Simulation summary

Crystal & System & Functional & Remark & Result \\
\hline
BSG dielectric containing four boron atoms per 15 silicon atoms (represented by Si30B8O72) & reaction Si-O + HCl → Si-Cl + H-O of one molecule with one Si-O bond, averaged over 3 representative bonds & PBE0-D3(BJ) on r2SCAN+rVV10 geometries & the same calculation in r2SCAN+rVV10 missed its lab check on reaction energies; the glass is a bond-switching model & reaction energy relative to the gas-phase molecule and the pristine glass (negative = exothermic) 0.94 eV \\
the reaction AlCpI* → Al(Cp)* + I* on Al-terminated NiAl(100) & - & r2SCAN+rVV10//rev-vdW-DF2 & this method puts whole depositions too far uphill; an adsorbate's ring lies on the surface, and has nearly left its metal & reaction energy with each species adsorbed separately -0.25 eV \\
hydrogenated amorphous silicon carbide (SiC:H) with 42% H (modelled as Si40C44H60) & reaction Si-H + H2S → Si-SH + H2 of one molecule with one Si-H bond, at one 1.51 Å bond picked as typical, with the attacked Si bonded to 1 H and 3 C, and the leaving H to 1 Si & r2SCAN+rVV10 & this method missed its lab check on reaction energies; the glass is a bond-switching model & reaction energy E_rxn (w.r.t. the isolated molecule and bare glass, by-product outgassed, negative if downhill) 0.55 eV \\
fragmentation of adsorbed AlH(CH3)2Cl into AlH(CH3)Cl and CH3 adspecies on Al-terminated Ni2Al3(10-11) & - & rev-vdW-DF2 & this method puts whole depositions too far uphill & reaction energy with each species adsorbed separately -0.55 eV \\